Computed values

At the r²SCAN level, the (010) surface of ScSn3 (Cmcm) shows an adsorption energy of whole NH3 in r2SCAN of -0.18 eV.

According to r²SCAN, a (10-10) slab of Mg$_3$YN$_3$ (P6$_3$/mmc, hexagonal) has a surface energy of 1.41 J/m2.

According to r²SCAN, CdPbTeO$_6$ (P321, trigonal) has a net moment of 0.00 μB/atom.

According to a hydrogen-like model (on r²SCAN's band mass), interstitial H in Na2HgGeO4 (Pmn21) (remark: a hydrogen-like estimate) has a defect's deepest level by DD-RSH-CAM, from the nearer band edge of 0.07 eV and an interstitial hydrogen's donor level below the conduction-band bottom, by DD-RSH-CAM of 0.07 eV.